First-principles data

Calculations on Fe6Co6PtNi (P4mm) (+3% uniaxial strain along [100]) with EAM (force field) yield an elastic strain energy of 2.224 meV atom⁻¹ and a σ_uniaxial (tensile > 0) of 2.020 GPa.

Calculations on WN2 (#194) (uniaxial [0001] strain of +2.4%) with GGA-PBE yield an elastic strain energy of 14.33 meV atom⁻¹ and a σ_uniaxial (tensile > 0) of 19.92 GPa.

With PET-OMat-S (machine-learned potential), we obtain for SbTe4 (P4/mcc) (-2.25% biaxial strain in the (001) plane) an elastic strain energy of 9.956 meV atom⁻¹ and a mean in-plane stress σ∥ (positive = tensile) of -2.054 GPa.

Calculations on Ta2O5 (#59) (biaxial ε∥ = +1%, (100) plane) with GGA-PBEsol yield an elastic strain energy of 3.027 meV atom⁻¹ and a mean in-plane stress σ∥ (positive = tensile) of 3.638 GPa.

With GFN1-xTB (tight binding), we obtain for Al4PAs2Sb (Pm) (-2.25% biaxial strain in the (010) plane, other dimensions held) an elastic strain energy of 11.56 meV atom⁻¹ and a mean in-plane stress σ∥ (positive = tensile) of -3.633 GPa.

Calculations on SiGe (Amm2) (+2.4% biaxial strain in the (100) plane) with GFN1-xTB (tight binding) yield an elastic strain energy of 11.77 meV atom⁻¹ and a mean in-plane stress σ∥ (positive = tensile) of 3.264 GPa.

Calculations on hexagonal InN (biaxial ε∥ = +2.4%, (0001) plane) with SCAN yield an elastic strain energy of 12.26 meV atom⁻¹ and a mean in-plane stress σ∥ (positive = tensile) of 6.098 GPa.

With PET-OMat-S+D3(BJ) (machine-learned potential), we obtain for In3AlSb4 (#8) (biaxial ε∥ = +3%, (010) plane) an elastic strain energy of 14.73 meV atom⁻¹ and a mean in-plane stress σ∥ (positive = tensile) of 2.303 GPa.

With SevenNet-0 (machine-learned potential), we obtain for CoNi7Ge4Si4 (#6) (biaxial ε∥ = +2%, (010) plane) an elastic strain energy of 1.678 meV atom⁻¹ and a mean in-plane stress σ∥ (positive = tensile) of 1.056 GPa.

With GGA-PBEsol, we obtain for AgNO3 (#161) ([0001] axis strained by +2%, remaining dimensions unchanged) an elastic strain energy of 0.269 meV atom⁻¹ and a σ_uniaxial (tensile > 0) of 0.831 GPa.

With r²SCAN, we obtain for Pb4SnS3Se2 (#107) (uniaxial [100] strain of +0.5%) an elastic strain energy of 0.117 meV atom⁻¹ and a σ_uniaxial (tensile > 0) of 0.309 GPa.

With MEAM (force field), we obtain for w-AlN (biaxial ε∥ = +1%, (0001) plane) an elastic strain energy of 2.216 meV atom⁻¹ and a mean in-plane stress σ∥ (positive = tensile) of 3.352 GPa.

Calculations on WRuO4 (P-421m) (+1% biaxial strain in the (001) plane) with GGA-PBEsol yield an elastic strain energy of 2.913 meV atom⁻¹ and a mean in-plane stress σ∥ (positive = tensile) of 4.334 GPa.

Calculations on CdZnCl4 (#12) (biaxial ε∥ = +1.2%, (100) plane) with PBE+D3(BJ) yield an elastic strain energy of 1.355 meV atom⁻¹ and a mean in-plane stress σ∥ (positive = tensile) of 0.954 GPa.

Calculations on tetragonal ZrOS (P4/nmm) (-1% uniaxial strain along [110]) with PET-OMAD-S (machine-learned potential) yield an elastic strain energy of 1.040 meV atom⁻¹ and a σ_uniaxial (tensile > 0) of -2.561 GPa.

With PET-OMAD-S (machine-learned potential), we obtain for YSc4InN6 (#8) (biaxial ε∥ = +1%, (100) plane) an elastic strain energy of 2.619 meV atom⁻¹ and a mean in-plane stress σ∥ (positive = tensile) of 3.479 GPa.

Calculations on Hf2Zr3NbN6 (#156) (shear strain of +2.4% between the [1-100] and [0001] directions) with PET-OMat-S (machine-learned potential) yield an elastic strain energy of 2.347 meV atom⁻¹ and a τ_shear of 2.678 GPa.

Calculations on Al2Cu (#139) (uniaxial [100] strain of -2%) with GGA-PBE (remark: doubtful) yield an elastic strain energy of 2.520 meV atom⁻¹.

Calculations on BeY3PS4 (#215) (biaxial ε∥ = -1.5%, (001) plane) with GGA-PBE yield an elastic strain energy of 3.403 meV atom⁻¹ and a mean in-plane stress σ∥ (positive = tensile) of -1.525 GPa.

Calculations on Mg2ZnCdO4 (#115) (uniaxial [110] strain of +2%) with GGA-PBEsol yield an elastic strain energy of 0.830 meV atom⁻¹ and a σ_uniaxial (tensile > 0) of 1.132 GPa.

With SevenNet-l3i5 (machine-learned potential), we obtain for KLaZr2O6 (#121) (biaxial ε∥ = -2.4%, (001) plane) an elastic strain energy of 13.59 meV atom⁻¹ and a mean in-plane stress σ∥ (positive = tensile) of -6.449 GPa.

With SevenNet-l3i5 (machine-learned potential), we obtain for Sn7Si9 (#160) (biaxial ε∥ = -4.5%, (0001) plane) an elastic strain energy of 35.77 meV atom⁻¹ and a mean in-plane stress σ∥ (positive = tensile) of -4.823 GPa.

With PET-OMat-S (machine-learned potential), we obtain for HfTaN2 (#38) (uniaxial [001] strain of +3%) an elastic strain energy of 13.22 meV atom⁻¹ and a σ_uniaxial (tensile > 0) of 12.57 GPa.

Calculations on graphite (C) (P63/mmc) (-0.5% biaxial strain in the (0001) plane) with rev-vdW-DF2 yield an elastic strain energy of 1.797 meV atom⁻¹ and a mean in-plane stress σ∥ (positive = tensile) of -6.392 GPa.

Calculations on Cu2SSe (P3m1) (-0.75% biaxial strain in the (0001) plane) with PET-OMat-S (machine-learned potential) yield an elastic strain energy of 1.199 meV atom⁻¹ and a mean in-plane stress σ∥ (positive = tensile) of -1.399 GPa.

With GGA-PBEsol, we obtain for wurtzite BeTe (P63mc) (-0.75% biaxial strain in the (0001) plane) an elastic strain energy of 1.155 meV atom⁻¹ and a mean in-plane stress σ∥ (positive = tensile) of -1.136 GPa.

With SCAN, we obtain for anatase-type ZrO2 (I41/amd) (-1.5% biaxial strain in the (001) plane) an elastic strain energy of 5.674 meV atom⁻¹ and a mean in-plane stress σ∥ (positive = tensile) of -3.985 GPa.

With GGA-PBE, we obtain for CsSnClIBr (P4/mmm) (-2.4% uniaxial strain along [100]) (remark: doubtful) an elastic strain energy of 3.276 meV atom⁻¹.

Calculations on Hf3ZrO8 (#121) (uniaxial [001] strain of +2%) with GGA-PBEsol yield an elastic strain energy of 3.829 meV atom⁻¹ and a σ_uniaxial (tensile > 0) of 5.766 GPa.

With MACE-MPA-0+D3(BJ) (machine-learned potential), we obtain for Cd3Se2Te (#156) (biaxial ε∥ = +3%, (0001) plane) an elastic strain energy of 12.09 meV atom⁻¹ and a mean in-plane stress σ∥ (positive = tensile) of 2.046 GPa.

Calculations on ZnAl2SnO6 (#164) (under biaxial strain of +2% in the (0001) plane, other dimensions fixed) with SevenNet-l3i5+D3(BJ) (machine-learned potential) yield an elastic strain energy of 10.93 meV atom⁻¹ and a mean in-plane stress σ∥ (positive = tensile) of 7.476 GPa.

Calculations on cubic perovskite KMgF3 (Pm-3m) (+3.6% biaxial strain in the (001) plane) with PET-OMAD-S (machine-learned potential) yield an elastic strain energy of 14.15 meV atom⁻¹ and a mean in-plane stress σ∥ (positive = tensile) of 4.595 GPa.